DFT results

| compound | system | method | remark | average ΔE of reaction over the coverage range from zero to the present coverage [eV] | average reaction energy from 4.5 per nm² to this coverage [eV] |
|---|---|---|---|---|---|
| initially bare (111)-oriented bixbyite In2O3 after a surface uptake of 6.8 × 10¹⁴ H atoms/cm² | reaction 1/2 H2(g) → H(surface), surface area of 1.78 nm² per cell | r2SCAN+rVV10 | not checked against measurements; a rebuilt layer, which a real surface needn't reach; electrons probably enter the slab's conduction band, so it's sensitive to the cell and method | -0.28 | -0.08 |